First-principles data

1. single Cu atom on unsupported 1H-phase WSe2 monolayer with one W atom removed, adatom site after deposition from below: r2SCAN+rVV10 (remark: this method missed its lab check) vertical displacement from the sheet midplane, upward positive -0.24 Å